[B3LYP] strontium cadmium antimonide SrCd2Sb2 in #164: theoretical energy gap = 0.7 eV
[r2SCAN+D4] V2GeC in #194 (remark: the same as without the splitting, since it is a metal in r²SCAN+D4): highest vibrational frequency at Γ including longitudinal-transverse optical splitting = 671 cm-1
[BEEF-vdW] yellow-phase CsSnI3 in #62: theoretical smallest direct band-gap energy Eg,dir = 2.27 eV
[r²SCAN] indium telluride In2Te3 in #44: static relative permittivity = 12 [measured: In2Te3 (F-43m): static permittivity = 16 (298 K)]